{"compound": "AlH(CH3)2(ads) → Al(CH3)2(ads) + H(ads) on Al-terminated RuAl(100), PF3-precovered at 1.9 nm⁻²", "system": "supercell area of 1.07 nm²", "method": "rev-vdW-DF2", "Al-H bond length in the transition state (breaking bond) [Å]": 3.39, "magnitude of the imaginary frequency at the transition state in the rigid-slab approximation [1/cm]": 244, "net adsorbate charge at the transition state from Bader analysis [e]": -0.29, "change in forward activation energy on including zero-point energy [eV]": -0.09}
{"compound": "elementary step AlHI* → AlI* + H* on D0₂₃-type ZrAl3(110) with Al termination", "method": "rev-vdW-DF2", "Al-H bond length in the transition state (breaking bond) [Å]": 3.25, "magnitude of the imaginary frequency at the transition state in the rigid-slab approximation [1/cm]": 265, "net adsorbate charge at the transition state from Bader analysis [e]": -0.95, "change in forward activation energy on including zero-point energy [eV]": -0.05}